Calculated properties

Crystal & Symmetry & Theory & Result & lab value \\
\hline
K2OsN3O5Cl3 & P2_1/m, #11 & DFT (r2SCAN) & b-axis electron effective mass 4.3 m₀; m_e* (2° from [001]) 5.8 m₀; electron eff. mass (2° off the (100) normal) 34 m₀ & - \\
CdBaB2O5 & C2, #5 & DFT (r2SCAN) & effective mass of electrons at an angle of 17° to [101] 0.50 m₀; b-axis electron effective mass 0.59 m₀; effective mass of electrons at an angle of 11° to [10−1] 0.62 m₀ & - \\
C4H8AgBF4S2 & P-1, #2 & r2SCAN+rVV10 & electron effective mass at 5° from the a axis 1.4 m₀; electron effective mass at 11° from the normal to the ac plane 6.0 m₀; m_e* (14° from [001]) 18 m₀ & - \\
IrNaCs3O4 & C2/c, #15 & DFT (r2SCAN) & effective mass of electrons at an angle of 18° to [101] 9.8 m₀; b-axis electron effective mass 16 m₀; effective mass of electrons at an angle of 8° to [10−1] 26 m₀ & - \\
CuNaCl2 & Pnma, #62 & DFT (r2SCAN) & c-axis electron effective mass 0.48 m₀; electron mass parallel to the a-axis 0.58 m₀; b-axis electron effective mass 0.74 m₀ & - \\
C17H18O4 & Cc, #9 & r2SCAN+rVV10 & b-axis electron effective mass 1.0 m₀; c-axis electron effective mass 8.0 m₀ & - \\
PbCa2SrSe4 & P2/m, #10 & r2SCAN+rVV10 & b-axis electron effective mass 0.28 m₀; electron effective mass at 8° from c* 0.39 m₀; electron effective mass at 8° from the a axis 0.87 m₀ & - \\
Cs4H2ClF & Imma, #74 & r2SCAN+rVV10 & electron mass parallel to the a-axis 0.68 m₀; b-axis electron effective mass 1.5 m₀; c-axis electron effective mass 1.8 m₀ & - \\
SnAt2 & P6_3mc, #186 & r2SCAN+rVV10 & m_e* in the ab plane 0.18 m₀; c-axis electron effective mass 0.42 m₀ & - \\
RbMnPuO6 & P312 & DFT (r2SCAN) & m_e* in the ab plane 5.0 m₀ & - \\
NbCsS3 & P2_1/m, #11 & r2SCAN+rVV10 & b-axis electron effective mass 0.24 m₀; effective mass of electrons at an angle of 20° to [101] 3.5 m₀; effective mass of electrons at an angle of 21° to [10−1] 6.1 m₀ & - \\
NaIn2NpCl6 & C2/m & r2SCAN+rVV10 & electron effective mass at 7° from the a axis 1.0 m₀; b-axis electron effective mass 1.8 m₀; electron effective mass at 7° from c* 5.4 m₀ & - \\
Ba3In2O5Cl2 & I4/mmm & DFT (r2SCAN) & m_e* in the ab plane 0.27 m₀; c-axis electron effective mass 0.79 m₀ & - \\
K4GeP4S12 & C2/c, #15 & r2SCAN+rVV10 & effective mass of electrons at an angle of 5° to [101] 1.8 m₀; electron effective mass at 25° from the a axis 3.5 m₀; b-axis electron effective mass 5.5 m₀ & - \\
Mn6O5F7 & P1, #1 & r2SCAN+U & electron effective mass along [1−10] 2.4 m₀; effective mass of electrons at an angle of 12° to [110] 9.2 m₀ & - \\
Cs3TeSe & P-6 & r2SCAN+rVV10 & c-axis electron effective mass 0.14 m₀ & - \\
PuYS3 & Pnma, #62 & DFT (r2SCAN) & c-axis electron effective mass 0.67 m₀; b-axis electron effective mass 0.74 m₀; electron mass parallel to the a-axis 1.6 m₀ & - \\
Rb2SiF6 & P6_3mc, #186 & DFT (r2SCAN) & m_e* in the ab plane 0.53 m₀; c-axis electron effective mass 0.51 m₀ & - \\
Bi2PdFeHf2 & I-42d, #122 & DFT (r2SCAN) & m_e* in the ab plane 0.44 m₀; c-axis electron effective mass 0.43 m₀ & - \\
CaLaMnMoO6 & Pc & r2SCAN+U & b-axis electron effective mass 6.4 m₀; m_e* (15° from [001]) 9.7 m₀; electron eff. mass (15° off the (100) normal) 35 m₀ & - \\
Be2LiNa2F7 & P-42_1m, #113 & DFT (r2SCAN) & m_e* in the ab plane 0.63 m₀; c-axis electron effective mass 0.66 m₀ & - \\
Ba2ZnTeS5 & Cmc21 & r2SCAN+rVV10 & electron mass parallel to the a-axis 0.18 m₀; c-axis electron effective mass 0.95 m₀; b-axis electron effective mass 44 m₀ & - \\
Ba6Na2Si4O15 & P2_1/c, #14 & DFT (r2SCAN) & b-axis electron effective mass 0.52 m₀; m_e* (2° from [001]) 0.61 m₀; electron eff. mass (2° off the (100) normal) 0.80 m₀ & - \\
beta-tridymite SiO2 & P6_3/mmc, #194 & DFT (r2SCAN) & m_e* in the ab plane 0.61 m₀; c-axis electron effective mass 0.62 m₀ & SiO2 (amorphous): electron mass = 0.5 m_e (film, tunnelling effective mass, thermally grown thin oxide, Fowler-Nordheim tunnelling) \\